| Crystal | Symmetry | System | Functional | Remark | Result | experiment |
|---|---|---|---|---|---|---|
| Si$_5$C | P$\bar{6}$m2 | Sn on the Si site (site 3 of 5), substitution level 1/30 | r²SCAN | - | lattice constant a 3.595 Å; lattice constant c 18.21 Å; mean distance from the doped site to its 4 nearest neighbours 2.472 Å; change in volume per atom 1.841 % | - |
| 4H-BaRuO3 | P63/mmc | Zr substituting for Ru, 1 in 8 | PBEsol | - | lattice constant a 5.712 Å; lattice constant c 9.522 Å; mean distance from the doped site to its 6 nearest neighbours 2.081 Å; change in volume per atom 2.180 % | - |
| La$_9$Pd$_4$Pt$_2$ | P1 | - | SevenNet-l3i5 (machine-learned potential) | - | volume 28.3 Å³ per atom | - |
| (111) bcc Au surface | - | 5.6 Å thick | PBE | doubtful: it includes the strain energy of another functional's geometry | surface energy 0.86 J/m² | Au (Fm-3m): mean surface energy 1.4 J/m² (solid-vapor) |